Calculated properties

Formula & Space group & Case & Method & Result \\
\hline
ordered Sn$_{0.375}$Ge$_{0.625}$ & R3 & $\mathrm{Al_{Ge}}$ (next to 4 Ge), 1 of 20 replaced & PBE & density of electronic states g(E) within roughly 0.4 eV on either side of the Fermi level 0.363 states/eV per atom \\
InAlN2 & P3m1 & - & PET-MAD-S 1.6 (machine-learned potential) & mean atomic volume 13 A^3/atom \\